Crystal	Symmetry	Theory	Remark	Theoretical band gap [eV]	observed
Be2MgO3	Cmc21	DD-RSH-CAM	-	9.3	-
Mg3Sb2	Ia-3	HSE06	-	1.8	Mg3Sb2 (P-3m1): band gap 0.8 eV
O13Pb3Ta4	R3m	G0W0 with spin-orbit coupling	-	4.3	-
Zr2OS3	P21/m	TASK	-	2.1	-
LiYGe2Se4	Cm	r²SCAN	-	0.9	-
HfOSe	P213	G0W0 with spin-orbit coupling	-	3.5	-
BaMgMoO6Sr	F-43m	r²SCAN	-	2.5	-
N2O5Zr4	Fmm2	HSE06	-	4.0	-
ordered Mg0.5Zn0.5BeS2	I-4	HSE06	-	4.1	-
B2GaLaO6	R-3	HSE06	-	6.7	-
C4MoReW2	Amm2	r²SCAN	-	0.0	-
CLi2LuO2Sc	P21/m	r²SCAN	-	0.8	-
BO5ScTi	Cc	HSE06	-	4.4	-
Al3La2O5Si3Th2	R-3m	r²SCAN	-	0.0	-
BDyNi4	P6/mmm	r²SCAN	4f levels left out	0.0	-
B3FN2O	Pnma	r²SCAN+rVV10	-	5.5	-
GeNNbO5W	Cc	r²SCANh	-	1.9	-
Ba2CeCd2As4	R-3m	r²SCAN	-	0.5	-
B4Ba3Be4O21Si4	P21	HSE06	-	7.9	-
Sc6WO12	R-3	HSE06	-	4.5	-
ordered In0.5Al0.5F2	Cc	an optimally tuned hybrid with spin-orbit coupling	-	4.1	-
Mg3CdSb8	C222	HSE06	-	1.3	-
Ge2MgO5	Pmma	HSE06	-	4.7	-
MgCd3Te4	P-43m	HSE06	-	2.0	-